Q: What does RPBE on rescaled PBEsol geometries give for a freestanding 1.81 nm (111) film of Pt (Fm-3m, cubic) (8 ML, T = 300 K, I ∥ [10-1]) (remark: not checked against measurements)?
A: The ballistic conductance per unit width is 42.0 G₀/nm, the area-specific ballistic conductance G_bal/A is 1.77 ×10¹⁵ S/m², the (G_bal/A)/(G_bal/A)_bulk is 0.879 and the relative conductivity σ/σ_bulk (constant-τ approximation, same τ for both) is 0.695.

Q: What does r2SCAN ΔSCF give for a Ga atom (with a share of the trapped electrons; neighbours O at 1.85, 1.89 and 1.91 Å; nearest metal Ga at 2.57 Å; 1.72 Å from the defect) at an O vacancy (charge 0; the missing O was bonded to 1 In and 2 Ga; nearest metals Ga at 1.5 Å, Ga at 1.7 Å, In at 2.4 Å, In at 3.2 Å and Ga at 3.6 Å) in a-InGaZnO4 obtained at a quenching rate of 3 K ps⁻¹ (remark: not checked against measurements; a learned potential made the glass)?
A: The ΔEB(Ga 2p) with respect to the pristine-film Ga average is -0.20 eV.

Task: estimate the HSE06 ΔSCF on r2SCAN+rVV10 geometries result for a surface O atom (bonded to 4 Zr; 2.0 Å below the surface's top heavy atom; one of 4 alike) of bare, unpassivated (001) surface of the monoclinic polymorph of ZrO2 (remark: its lab check passed, but had no case like this; the surface is metastable, as it has a lower form).
Answer: O 1s core ionization energy (vacuum-level reference, calibrated using one measured peak) 536.00 eV and ΔBE(O 1s) vs. the substrate peak 0.32 eV

Q: What does a collision-limit estimate on ωB97M(2)//PBE0-D3(BJ) give for the gas-phase reaction TaF4(NH2) → TaF4 + NH2 (remark: not checked against measurements)?
A: The common logarithm of an upper bound on the high-pressure-limit rate constant in s⁻¹ at 200 °C is -27.0, the common logarithm of an upper bound on the high-pressure-limit rate constant in s⁻¹ at 300 °C is -19.1 and the common logarithm of an upper bound on the high-pressure-limit rate constant in s⁻¹ at 400 °C is -13.5.

Task: estimate the r2SCAN result for a Zn atom (bonded to 4 O; to 5 O without the defect; 2.35 Å from the defect) at an O vacancy holding one H (charge -1; as H on metal; the missing O was bonded to 1 In, 1 Ga and 1 Zn; nearest metals Ga at 2.0 Å, In at 2.1 Å, Zn at 2.4 Å, In at 3.2 Å and Zn at 3.5 Å) in amorphous phase of In-Ga-Zn-O with 1:1:4 cation stoichiometry (remark: not checked against measurements; a learned potential made the glass; it may ionize in a larger cell; metals trap two of the electrons, and in HSE06 such forms are almost never as stable as charge +1; without the cell's charged background, about 0.2 eV higher per unit of positive charge; with the core hole its sign may differ).
Answer: initial-state zinc 1s core-electron binding energy minus its mean value in the film without defects 0.34 eV and initial-state Zn 1s core-level shift (CLS) from the same atom's binding energy in the pristine structure 0.45 eV

Q: What does r2SCAN-D4//ωB97X-D3(BJ) give for dissociative electron capture by gaseous IrH2F2 to give IrH2F⁻ and atomic fluorine (remark: not checked against measurements)?
A: The thermodynamic energy threshold E_thr at 0 K is 2.09 eV.

Q: What does PBEsol give for the band of the O-H stretch of OH bonded to Hf and Zr (one mode per cell) at the reacting site after the step Hf-O-H* + ZrCl4 → Hf-O-ZrCl3* + HCl (earlier: HfCl4 binds at O-H and loses Cl as HCl, then H2O replaces the grafted group's Cl with OH, releasing HCl (three times)) on α-cristobalite SiO2(101) surface with 4.9 single silanol groups per nm² (1.6 nm² surface cell) (remark: not checked against measurements; the product may have lower forms; rough, from few k-points)?
A: The integrated IR absorption intensity per cell, summed over both in-plane polarisations is 120 km/mol.

Task: estimate the r2SCAN+rVV10 result for Sn/NiSi(010) (single adatom, clean surface, Pnma setting with b shortest) (surface reactions not excluded) (remark: this method missed its lab check; may include a change of the surface itself; it reacts with the surface, and a lower structure may well be missing; the thin slab distorts; the surface is metastable, as it has a lower form).
Answer: binding energy relative to the free atom (positive = bound) 4.39 eV